Computed values

Compound	Symmetry	Theory	Splitting of the top two valence bands [eV]
trigonal LaHfTaO6	P-31c	r2SCAN	0.02